Computed values

Within r2SCAN+U, CoMgO4Pd (No. 74) is found to have an elastic modulus c11 of 237 GPa, an elastic modulus c12 of 89.7 GPa, an elastic modulus c13 of 131 GPa, an elastic modulus c22 of 285 GPa, an elastic modulus c23 of 137 GPa and an elastic modulus c33 of 213 GPa.

Within r²SCAN, K2Cu(SeO4)2·6H2O (P21/c) is found to have an elastic modulus c11 of 34.5 GPa, an elastic modulus c12 of 18.5 GPa, an elastic modulus c13 of 20.2 GPa, an elastic modulus c22 of 45.4 GPa, an elastic modulus c23 of 15.2 GPa and an elastic modulus c33 of 43.2 GPa.